compound  space group  case  functional  remark  overall reaction energy per atom removed [eV]
bulk solid phase of LaCl₃  P63/m  etch reaction LaCl3(s) + CF3COOH(g) → LaCl2(CF3COO)(g) + HCl(g)  RPBE//r2SCAN+rVV10  only r2SCAN+rVV10 has a lab check's verdict  1.34
α-AlF3(01-12) at its sixfold site  -  reaction Al* + 3 F* + 3 Hdmae(g) → Al vacancy + Al(dmae)3(g) + 3 HF(g) (dmae = 2-dimethylaminoethoxide) at a top Al atom (originally bonded to 6 F), 1.92 nm² cell  rev-vdW-DF2//r2SCAN+rVV10  r2SCAN+rVV10 missed its lab check on which materials etch  4.73